First-principles data

(112̄2)-oriented TlCuTe surface (space group P6̄m2, hexagonal) by r2SCAN+rVV10 -> E_vac − EF 4.45 eV
(101̄2)-oriented TiVB₄ surface (space group P6/mmm, hexagonal) by r2SCAN -> E_vac − EF 4.52 eV
Sc3TaRu4 (space group I4/mmm), (100) surface by r2SCAN -> E_vac − EF 4.12 eV
(101)-oriented TiTa₆W₅ surface (space group Immm, orthorhombic) by r2SCAN -> E_vac − EF 4.00 eV
Zr5Pb3B (space group P63/mcm), (11-20) surface by r2SCAN -> E_vac − EF 4.23 eV
(116)-oriented Sr₂Pd₇ZnP₃ surface (space group I4̄m2, tetragonal) by r2SCAN -> E_vac − EF 3.97 eV
(130)-oriented Ti₄MoTe₄ surface (space group I4/m, tetragonal) by r2SCAN -> E_vac − EF 3.85 eV
(100)-oriented Sr₂Ag₂Al surface (space group Fdd2, orthorhombic) by r2SCAN -> E_vac − EF 2.86 eV